Formula  Space group  Method  Hole mass (harmonic mean over directions) [m_e]
NaInS2  I-42d  r²SCAN  0.718